With r2SCAN, we obtain for the (001) face of FeAl (Imma) (16.3 Å thick layer) a surface energy γ of 1.68 J m-2.
Calculations on the (112̄0) face of ordered Sc₀.₅In₀.₅N (P3m1) (5.3 Å thick layer) with N12 yield an E_vac − E_CBM of 3.27 eV.
Calculations on the (100) face of SrAuCuGe₂ (I4̄m2) (6.5 Å thick layer) with r2SCAN+SOC yield an electron work function of 3.90 eV.
With HSE06, we obtain for the (110) face of Al₂SiTe (I4̄2d) (14.7 Å thick layer) an E_vac − E_VBM of 5.33 eV.
Calculations on the (100) surface of In5PAs4 (Imm2) (8.6 Å film) with MS0 (remark: doubtful: it includes the strain energy of another functional's geometry) yield a surface energy γ of 0.56 J m-2.
With r2SCAN+D3(BJ), we obtain for the (110) face of CdCN₂ (I4̄2d) (13.8 Å thick layer) (remark: doubtful: it includes the strain energy of another functional's geometry) a surface energy γ of 0.38 J m-2.
With PBEsol, we obtain for a (001) film of Y3AlSe2 (about 13 Å thick (on the ordered crystal's own axes), with Lu for the outermost Y) a N(E) within ~0.2 eV of E_F of 0.246 states/eV per atom.
Calculations on neutral V(Cd) (next to 1 Se and 3 Te) in Cd₄Zn₃Se₂Te₅ (R3m) (42-atom simulation cell, with respect to the elemental phases) with PBEsol yield a defect formation energy of 2.05 eV.
Calculations on the (100) surface of YbMn2Ge2 (I4/mmm) (5.8 Å film) with HISS yield a magnetization M of 1.43 μ_B/atom.
Calculations on Bi(Te) in BaH₂TeO₂F₄ (Pmn2₁) (on 1 of 4 sublattice sites) with LDA yield a M_tot per cell of 1 μB and a maximum local spin moment of 0.193 μB.
Calculations on the (110) surface of TiVZn4 (P4/mmm) (7.7 Å film) with r2SCAN (remark: doubtful) yield an average nearest-neighbor distance ⟨d_NN⟩ of 2.605 angstrom, a vertical distance between the film's topmost and bottommost nuclei of 6.065 angstrom and a shortest nearest-neighbor distance of 2.541 angstrom.
Calculations on In(Al) (site 1 of 2) in IrAl₃ (Pnma) (on 1 of 24 sublattice sites) with MACE-MPA-0 (machine-learned potential) yield a ΔE_sub of 0.85 eV.
Calculations on K₂PbW₂O₈ (R3̄m) with HSE06 yield a V/N of 17.4 Å³/atom.
Calculations on neutral S(Se) (site 4 of 5) in Pt₅S₄Se₅Te (P3m1) (calculated in a cell of 45 atoms) with r2SCAN0 (remark: doubtful) yield a theoretical widest band gap in the vicinity of the Fermi level of 1.026 eV and a theoretical energy gap between occupied and unoccupied states of 1.026 eV.
With r2SCAN, we obtain for a neutral Te vacancy (site 2 of 2) in Y6Si2PTe3 (C2/m) (36-atom cell) a N(E) within ~0.4 eV of E_F of 0.299 states/eV per atom.
Calculations on the (100) face of CaSc₂Zn₉ (C2/m) (4.3 Å thick layer) with MACE-MPA-0 (machine-learned potential) yield a surface energy γ of 1.07 J m-2.
With LDA, we obtain for Hg(In) in Ba₂RuInO₆ (Fm3̄m) (on 1 of 4 sublattice sites) (remark: not the ground state; doubtful) a M_tot per cell of 5 μB and a maximum local spin moment of 1.724 μB.
With PBEsol+DMFT, we obtain for VGe₂O₆ (C2/c) a largest paramagnetic-state d-shell local moment at long times of 0.975 μB and a largest instantaneous d-shell magnetic moment of 1.520 μB.
Calculations on Co substituting for Ni (next to 8 Ni and 4 Pt) in FePt3Ni12 (Fmmm) (1 in 24) with r2SCAN yield a ΔE_sub of 0.02 eV.
With HSE06, we obtain for neutral V(Ba) in Ba₂LaFe₃O₉ (P3̄m1) (calculated in a cell of 45 atoms) a N(E) within ~0.4 eV of E_F of 0.096 states/eV per atom, a DOS spin polarization near E_F of 99.15 %, a M_tot per cell of 37 μB and a maximum local spin moment of 3.818 μB.
Calculations on the (001) face of Pd₂InSb (P2₁/c) (9.2 Å thick layer) with r2SCAN yield an average nearest-neighbor distance ⟨d_NN⟩ of 2.654 angstrom, a vertical distance between the film's topmost and bottommost nuclei of 8.599 angstrom and a shortest nearest-neighbor distance of 2.582 angstrom.
With PBEsol, we obtain for Mn5FePt2Ni8 (P-1) a V/N of 11.7 Å³/atom.
Calculations on the (010) face of Ba₄AuAg₂ (C2/m) (12.0 Å thick layer) with r2SCAN+SOC (remark: doubtful: it includes the strain energy of another functional's geometry) yield a surface energy γ of 0.48 J m-2.
With HSE06, we obtain for a two-dimensional (2D) nanosheet of Hf₂Pt₂S₃Se₅ a cell parameter a of 7.348 angstrom, a b of 12.22 angstrom and a vertical height h between the lowest and highest atoms of 3.186 angstrom.
With DD-r2SCANH, we obtain for a neutral N vacancy (site 8 of 8) in Sc4InGa3N8 (P3m1) (48-atom cell) (remark: doubtful) a theoretical widest band gap in the vicinity of the Fermi level of 1.236 eV.
With rev-vdW-DF2, we obtain for a sheet of TaMo4Se10 (P1) (1 layer) a N(E) within ~0.2 eV of E_F of 0.435 states/eV per atom.
Calculations on Pt(Rh) (9-fold site) in YRh₄Ga₆ (P6̄m2) (on 1 of 12 sublattice sites) with HSE06 yield a ΔE_sub of -0.27 eV.
With HSE06, we obtain for W4MoO12 (I4/mmm) a N(E) within ~0.4 eV of E_F of 0.236 states/eV per atom, a DOS spin polarization near E_F of 12.70 % and a maximum local spin moment of 0.965 μB.
With HISS, we obtain for Hf₅TiRh₈In₂ (P2/m) a theoretical E_g of 0.00 eV.
Calculations on the (100) face of KHBr₂ (I4/mcm) (3.6 Å thick layer) with HSE06 yield an E_vac − E_VBM of 7.57 eV.
Calculations on Ag₄AlGaB₂S₈ (C2) with HSE06 yield an electron effective mass m* of 0.24 m_0.
With r2SCAN, we obtain for a two-dimensional (2D) nanosheet of Sn₃CuO₄ a cell parameter a of 3.903 angstrom, a b of 7.292 angstrom and a vertical height h between the lowest and highest atoms of 2.409 angstrom.